DFT results

Si diffusion along the coincidence interface of Ir(111) with Si-terminated 3C-SiC(111) (matched at 4:3 surface cells, rotated by 30°, SiC strained by 1.9% and 1.9%) was studied in RPBE (remark: the same calculation in r2SCAN missed its lab check; an idealized interface), where its migration barrier of the pair of substitutional Si and a vacancy on Ir sites (along [-101]) equals 1.91 eV, its migration barrier of the pair of substitutional Si and a vacancy on Ir sites (along [1-21]) equals 1.91 eV, its migration barrier of the Si interstitial or interstitialcy (along [-101]) equals 1.46 eV and its migration barrier of the Si interstitial or interstitialcy (along [1-21]) equals 1.46 eV.